First-principles data

formula	symmetry	method	result
Cs2RhF6	I4/mmm	hybrid DFT (HSE06)	sizes of the largest moments within atomic spheres (Rh) 0.62 μB
V6MoIr	#38	DFT (r2SCAN)	states at Fermi level with spin-orbit coupling 0.76 per eV per atom